Calculated properties

Q: What does DFT-PBEsol give for YSeCl (F-43m)?
A: The shear modulus (Hill average) is 18.66 GPa, the Young's modulus (Hill average) is 51.18 GPa, the elastic constant C11 is 141.2 GPa, the elastic constant C12 is 28.76 GPa and the elastic constant C44 is 6.93 GPa.

Task: estimate the PET-MAD-S 1.6 (machine-learned potential) result for tetragonal Hf$_{4}$AuGa (#97).
Answer: shear modulus (Hill average) 61.45 GPa, Young's modulus (Hill average) 156.9 GPa, elastic constant C11 193.5 GPa, elastic constant C12 74.43 GPa, elastic constant C13 72.47 GPa and elastic constant C33 231.3 GPa

Task: estimate the DFT-PBEsol result for rhombohedral CdHg$_{4}$SeTe$_{4}$ (#160).
Answer: shear modulus (Hill average) 13.84 GPa, Young's modulus (Hill average) 37.52 GPa, elastic constant C11 65.97 GPa, elastic constant C12 33.88 GPa, elastic constant C13 29.46 GPa and elastic constant C33 70.56 GPa

Q: What does PET-OMat-S (machine-learned potential) give for tetragonal ordered GaP$_{0.8}$Sb$_{0.2}$ (#119)?
A: The shear modulus (Hill average) is 40.65 GPa, the Young's modulus (Hill average) is 101.2 GPa, the elastic constant C11 is 125.6 GPa, the elastic constant C12 is 25.74 GPa, the elastic constant C13 is 47.45 GPa and the elastic constant C33 is 104.1 GPa.

Task: estimate the PET-OMat-S (machine-learned potential) result for trigonal LaSc$_{2}$In$_{3}$N$_{6}$ (#156).
Answer: shear modulus (Hill average) 82.85 GPa, Young's modulus (Hill average) 210.2 GPa, elastic constant C11 279.3 GPa, elastic constant C12 93.38 GPa, elastic constant C13 79.08 GPa and elastic constant C33 302.7 GPa

Q: What does SevenNet-0 (machine-learned potential) give for NiAgIn4 (P4/mmm)?
A: The shear modulus (Hill average) is 13.90 GPa, the Young's modulus (Hill average) is 38.70 GPa, the elastic constant C11 is 78.51 GPa, the elastic constant C12 is 50.62 GPa, the elastic constant C13 is 50.20 GPa and the elastic constant C33 is 77.70 GPa.

Task: estimate the PET-OMAD-S (machine-learned potential) result for rhombohedral CuAl$_{4}$Si (#166).
Answer: shear modulus (Hill average) 32.24 GPa, Young's modulus (Hill average) 86.14 GPa, elastic constant C11 138.2 GPa, elastic constant C12 62.38 GPa, elastic constant C13 63.25 GPa and elastic constant C33 134.0 GPa

Q: What does PET-OMAD-S (machine-learned potential) give for ZnPbSn2Te4 (P2/m)?
A: The shear modulus (Hill average) is 19.71 GPa, the Young's modulus (Hill average) is 51.51 GPa, the Poisson's ratio (Hill average) is 0.307, the longitudinal speed of sound in a polycrystal is 3.136 km/s, the transverse speed of sound in a polycrystal is 1.655 km/s and the elastic Debye temperature is 178.4 K.